According to r²SCAN, the (211) Ir surface has a surface energy of 3.01 J/m2.
At the r²SCAN level, the (110) Pb2ZrTiO6 surface (I4mm, no. 107) shows a surface energy of 0.90 J/m2.
According to r²SCAN, the (211) Ta2CoB2 surface (P4/mbm, no. 127) has a surface energy of 3.28 J/m2.
According to r²SCAN, the (130) FeSiB surface (Cmcm, no. 63) has a surface energy of 0.78 J/m2.
At the r²SCAN level, the (01-12) SmNpO4 surface (R-3m, no. 166) shows a surface energy of 0.85 J/m2.
According to r²SCAN, the (103) surface of Mg5Se4S (Immm) has a surface energy of 0.51 J/m2.
At the r²SCAN level, the (210) Li2PtGa surface (F-43m, no. 216) shows a surface energy of 1.09 J/m2.
According to r²SCAN+rVV10, the (0001) TlScSe2 surface (R-3m, no. 166) (remark: may be polar) has a surface energy of 0.82 J/m2.
According to r²SCAN+U, the (310) Mg4VO5 surface (I4/m, no. 87) has a surface energy of 1.15 J/m2.
At the r²SCAN+rVV10 level, the (10-10) Hg3Te2S surface (P3m1, no. 156) shows a surface energy of 0.25 J/m2.
According to r²SCAN, the (100) Nd2PdAu2 surface (C2/m, no. 12) has a surface energy of 1.07 J/m2.
At the r²SCAN level, the (100) MgCdGe2P4 surface (I-4, no. 82) shows a surface energy of 0.88 J/m2.
At the r²SCAN level, the (001) surface of Ti4Os3Be (P4/mmm) shows a surface energy of 2.64 J/m2.
At the r²SCAN level, the (010) Cs3Co2F9 surface (C2/c, no. 15) shows a surface energy of 0.23 J/m2.
At the r²SCAN level, the (111) Ti3Mo3B4 surface (Amm2, no. 38) shows a surface energy of 3.35 J/m2.
According to r²SCAN, the (110) surface of SrCa(O2)2 (P4/mmm) (remark: perhaps lowered by a distortion) has a surface energy of 0.58 J/m2.
According to r²SCAN+rVV10, the (101) chalcopyrite-type ZnSiP2 surface has a surface energy of 1.21 J/m2.
According to r²SCAN, the (100) LiIO3 surface (Pna21, no. 33) has a surface energy of 0.38 J/m2.
According to r²SCAN, the (112) surface of Lu4Hf3O12 (P-1) has a surface energy of 1.03 J/m2.
At the r²SCAN level, the (0001) surface of Mn5Ge3 (P63/mcm) shows a surface energy of 1.11 J/m2.
According to r²SCAN+D4, the (001) Hf2Bi surface (C2/m, no. 12) has a surface energy of 0.77 J/m2.
According to r²SCAN+rVV10, the (001) As4Se4 surface (P21/c, no. 14) has a surface energy of 0.22 J/m2.
At the r²SCAN level, the (150) BiInS2 surface (Cmcm, no. 63) shows a surface energy of 0.16 J/m2.
At the r²SCAN level, the (010) Zr2CuGeSi3 surface (Cmcm, no. 63) shows a surface energy of 1.96 J/m2.
At the r²SCAN+rVV10 level, the (01-11) Si3Te2S surface (P-3m1, no. 164) (remark: perhaps lowered by a distortion) shows a surface energy of 0.21 J/m2.
According to r²SCAN, the (110) Mn5Co6Al surface (Cmmm, no. 65) has a surface energy of 2.40 J/m2.
According to r²SCAN, the (321) Ti5AlSb2 surface (I4/mcm, no. 140) has a surface energy of 1.69 J/m2.
According to r²SCAN, the (100) spinel Cd2GeO4 surface has a surface energy of 0.90 J/m2.
According to r²SCAN+rVV10, the (011) surface of Rb2AsCl5 (P21/c) has a surface energy of 0.24 J/m2.
According to r²SCAN, the (112) LaFe9Si4 surface (I4/mcm, no. 140) has a surface energy of 1.97 J/m2.
According to r²SCAN+rVV10, the (001) monoclinic NaSbS2 surface has a surface energy of 0.34 J/m2.
According to r²SCAN, the (31-42) Y3RuO6 surface (R-3, no. 148) (remark: may be polar) has a surface energy of 1.36 J/m2.